r2SCAN+rVV10 on rescaled PBEsol geometries predicts that adsorbed atomic I on the (0001) surface of Ru (space group P63/mmc) (unreconstructed, with the B step (close-packed, with a triangular microfacet), on the vicinal (01-19) surface with terraces 10.5 Å wide on average, between A and B steps in turn, one I per 8.1 Å of step, with I in the terrace's middle, in an hcp hollow, bonded to 3 Ru of the terrace) (remark: not checked against measurements) has an energy relative to its best terrace site of 0.06 eV.

r2SCAN+rVV10 gives a free-standing (111) film of 6 cation layers cut from monoclinic (P21/c) ZrO2 (bare, doped with 2 Y for Zr and 1 O vacancy per 49 Å² cell, dopants in the outermost cation layer) (remark: not checked against measurements) a mean effective coordination number of Y of 5.4, a mean bond length of Y of 2.283 Å, a mean Bader charge of Y of 2.25 e, a shortest distance from Y to Y of 3.63 Å, a shortest distance from Y to O vacancy of 1.97 Å and a mean change in the bond vectors far from the dopants of 0.01 Å.

r2SCAN on HSE06 geometries predicts that a Re atom occupying a Si lattice site in 4H-SiC (4H phase, S = 1/2 center at the Si h site, net charge 0 e, local symmetry close to Cs) (remark: a mean over unlike nuclei or directions) has a net spin on all the C atoms of 0.14 electrons, a net spin on all the Re atoms of 0.71 electrons and a net spin on all the Si atoms of 0.14 electrons.

r2SCAN ΔSCF gives a pair made of a Be atom occupying a B lattice site and a S atom occupying a N lattice site in c-BN (charge 0, atom: B with 3 N at 1.54 Å and 1 S at 1.77 Å, 1.8 Å from the defect) (remark: such values missed their lab check, which had only other elements) a core-level B 1s binding-energy shift (relative to the perfect crystal) of -0.21 eV, an initial-state part of the B 1s shift (relative to the perfect crystal) of -0.02 eV and a final-state (screening) part of the B 1s shift (relative to the perfect crystal) of -0.19 eV.

HSE06-D3(BJ) on r2SCAN+rVV10 geometries gives one P atom on free-standing monolayer 1H-MoS₂ with O in place of one S of the upper face (remark: r2SCAN+rVV10 missed the one such barrier measured; bonds of the sheet break open; a trap on the path costs more to leave; the atom probably desorbs more easily than it passes; partly strain, at r2SCAN+rVV10's lattice constant) a barrier to pass through the sheet from where it lands (from above) of 3.45 eV and a barrier to pass through the sheet from where it lands (from below) of 2.94 eV.

r2SCAN ΔSCF on r2SCAN+rVV10 geometries predicts that a surface In atom (bonded to 3 P, and to O of the adsorbate; 0.5 Å below the adsorbate-free surface's top heavy atom) beside intact adsorbed iPrOH on clean InP(110) surface (0.68 nm⁻² coverage) (remark: its lab check passed, but had no case like this; its calibration, in a metal, may not carry over) has a core-level In 3d5/2 binding energy (from the vacuum level of the adsorbate-free surface, calibrated to one measured line) of 449.34 eV.

LDA on r2SCAN+rVV10 geometries predicts that the TiN/o-Hf₀.₅Zr₀.₅O₂/TiN stack in short circuit ((001)-oriented Pca2_1 film, Ti-terminated (111) electrodes) (8 cation planes thick, ordered alloy, rock-salt TiN strained to fit the film, abrupt single-domain model, polarization counted from cubic fluorite, with 1/2 O removed and 1/2 N added for each outermost cation at its top interface, polarized away from the top interface) (remark: not checked against measurements; the film became distorted at an interface; the reference film became distorted at an interface; includes any change in the interface's reconstruction) has an energy change from the stoichiometric interface (relative to O2 and N2 at 0 K, uncorrected) of 2.00 eV per O replaced.

r2SCAN+rVV10 gives OH/H-terminated GaN(10-10) (OH on every top Ga, H on every top N) with 8.1 HCl nm⁻² adsorbed (0.99 nm² surface cell) (remark: a rebuilt layer, which a real surface needn't reach; from a provisional projection) a mean Cl-Ga ICOHP (added Cl bonded to 1 Ga) of -6.57 eV and a mean Cl-Ga bond order ICOBI (added Cl bonded to 1 Ga) of 0.84.